First-principles data

Compound & Space group & Functional & Result \\
\hline
HfMn3Ga8 & P3m1 & PBEsol & density of states within about 0.4 eV of the Fermi level 0.475 states/eV per atom; spin polarisation near the Fermi level -1.32 %; largest spin moment on one atom 3.283 μB \\
cubic Cr$_{4}$GaMo & F-43m & r2SCAN & volume 12.6 Å³ per atom \\